{"formula": "threefold-coordinated Ga atom with one dangling bond and three N neighbours, near the interface between HfO2 and GaN(0001)", "case": "0.7 Å into the GaN from interface 1, the Ga face, (0001), of GaN against HfO2, total charge 0, reaction: Ga• + H2O → Ga-OH + H", "xc": "HSE06", "remark": "one path at one site in one model; the released atom ends up bonded, not free; a doubtful saddle; no saddle lies above both ends; more than one step, with one saddle converged; not checked against measurements", "ΔETS vs. DB⁰ + H2O(g) [eV]": 0.59}